| compound | symmetry | case | theory | remark | result |
|---|---|---|---|---|---|
| triclinic CaGe2O5 | - | carbon incorporated on the oxygen sublattice (site 4 of 5), 10% C substitution | vdW-DF2 | - | net spin moment of the cell 2 μB; largest spin moment on one atom 1.552 μB |
| Sc2V3O8 (100) surface | C2/m | 14.9 Å thick film | hybrid DFT (HSE06) | - | largest spin moment on one atom 1.605 μB |
| Ti4Pt4Ge3Si | R3m | copper incorporated on the platinum sublattice (site 4 of 4), substituted fraction x = 1/12 | hybrid DFT (HSE06) | - | theoretical gap between filled and empty levels 0.000 eV |
| Fe4IrAl5 | - | (110)-oriented film, thickness ~8 Å, Ga replacing the outermost Al atoms | HSE12 | - | density of states within about 0.2 eV of the Fermi level 0.149 states/eV per atom; spin polarisation near the Fermi level 43.55 %; largest spin moment on one atom 3.088 μB |
| SnGeTe2 | Cm | - | HISS | - | theoretical smallest direct gap 0.401 eV |
| MgHgZnCdS4 | Cm | - | DFT (PBEsol) | doubtful | static dielectric constant 11.0 |
| MgCuP | P4/nmm | - | DFT-LDA | doubtful: it includes the strain energy of another functional's geometry | formation energy -0.38 eV/atom |
| AlIn3P4 | Cmce | - | DFT (PBEsol) | - | formation energy -0.03 eV/atom |
| Zn2TiO4 (zinc orthotitanate) | Fd-3m | neutral vacant titanium site, supercell size: 28 atoms | PBEsol+SOC | - | net spin moment of the cell 3.998 μB; largest spin moment on one atom 0.588 μB; largest orbital moment on one atom, in size 0.014 μB |
| InGaBAs3 | P1 | neutral vacant indium site (site 2 of 2), 24-site supercell, all Δμ = 0 relative to the elemental phases | SevenNet-l3i5 (machine-learned potential) | - | formation energy 0.98 eV |
| Hf8In3GaC4 | Imm2 | - | DFT (PBEsol) | - | formation energy -0.79 eV/atom |
| Eu2CuAu3Ge4 | C222 | - | DFT (PBEsol) | - | density of states within about 0.4 eV of the Fermi level 1.568 states/eV per atom; spin polarisation near the Fermi level 80.49 %; largest spin moment on one atom 6.495 μB; energy of mixing from EuCu2Ge2 and EuAu2Ge2 in the I4/mmm structure 2.064 meV/atom |
| Au2Cu | I4/mmm | (001) surface, 16.5 Å film | hybrid DFT (HSE06) | - | theoretical band gap 0.00 eV |
| Na5HCl4 | R-3m | (11-20) surface, 5.8 Å film | DFT (r2SCAN) | - | ionization potential 4.88 eV |
| TiAlCoCu2 | Cmcm | - | DFT (r2SCAN) | - | density of states within about 0.4 eV of the Fermi level 0.273 states/eV per atom; spin polarisation near the Fermi level 44.49 %; largest spin moment on one atom 1.212 μB; energy of mixing from Ti2CoCu2 and Al2CoCu2 in the I4/mmm structure -137.4 meV/atom |
| Ni2VPO7 | Cm | neutral vanadium-on-nickel antisite, supercell size: 33 atoms | hybrid DFT (HSE06) | - | theoretical widest gap near the Fermi level 2.232 eV; theoretical gap between filled and empty levels 2.232 eV; net spin moment of the cell 13 μB; largest spin moment on one atom 1.770 μB |